crystal	symmetry	system	functional	remark	surface energy [J/m2]
MnBi	P63/mmc	(10-10) surface, 14.6 Å film	PBEsol	-	0.84
trigonal Al1 In2 N1 P2(11-20)	P3m1, #156	slab thickness = 3.8 Å	LDA	doubtful: it includes the strain energy of another functional's geometry	0.71
K2NiF4-type Sr2VO4(001)	-	slab thickness = 18.8 Å	r2SCAN	doubtful: it includes the strain energy of another functional's geometry	0.72
orthorhombic ordered Sn0.5Ge0.5O2(010)	Cmmm, #65	slab thickness = 13.3 Å	MACE-MPA-0+D3(BJ) (machine-learned potential)	-	1.36